When NaSbSr [P-62m, No. 189] is calculated with r²SCAN+rVV10, the energy separation between the two highest valence bands is 0.09 eV.

We ran r²SCAN+U on AcNiO₆Tc [P312, No. 149] and found that its local magnetic moment on Ni is 1.64 Bohr magnetons and its local magnetic moment on O is 0.04 Bohr magnetons.

When Zr2Nb2C3 [C2/m] is calculated with DFT (r2SCAN), the bulk modulus is 206 GPa.

We ran DFT (r2SCAN) on B₆Cr₉Fe [I4/m, No. 87] and found that its bulk modulus is 239 GPa.